Calculated properties

Ta-Mo compound Ta6Mo (space group R-3m, no. 166)
functional: HISS
N(E) within ~0.4 eV of EF: 0.859 states/eV per atom

potassium titanium tantalum oxide (K3TiTa2O9) (space group P-3m1, no. 164), neutral Ti antisite on the Ta site, periodic cell with 30 atoms
functional: r²SCAN+D3(BJ)
N(E) within ~0.4 eV of EF: 0.438 states/eV per atom

scandium ruthenium telluride (Sc6RuTe2) (space group P31m, no. 157), Y incorporated on the Sc sublattice (11-fold site), 1/18 substitution
functional: DFT-PBEsol
N(E) within ~0.4 eV of EF: 0.952 states/eV per atom

Mo3ReS6Te2 (space group P1, no. 1), I incorporated on the S sublattice (site 6 of 6), 1/12 substitution
functional: OFR2
N(E) within ~0.4 eV of EF: 0.254 states/eV per atom

neptunium monosulfide (space group Fm-3m, no. 225)
functional: DFT-r2SCAN
N(E) within ~0.4 eV of EF: 1.482 states/eV per atom
spin polarisation in the vicinity of the Fermi level: 65.61 %
maximum local spin moment: 3.644 μ_B
experiment: ordered moment = 0.9 μB (for Np, 4.2 K)

ordered PdNiGe0.5Si0.5 (space group P4mm, no. 99), neutral Pd vacancy (next to 4 Ge, 4 Ni, 4 Pd and 1 Si), periodic cell with 24 atoms
functional: mBEEF
N(E) within ~0.4 eV of EF: 0.250 states/eV per atom

hexagonal dicobalt phosphide
functional: DFT-r2SCAN
N(E) within ~0.4 eV of EF: 0.838 states/eV per atom
spin polarisation in the vicinity of the Fermi level: -71.45 %
maximum local spin moment: 1.067 μ_B

Ba-La compound BaLa4 (space group I4/mmm, no. 139), neutral Ba antisite on the La site (next to 12 La), periodic cell with 25 atoms
functional: DFT-PBEsol
N(E) within ~0.4 eV of EF: 1.504 states/eV per atom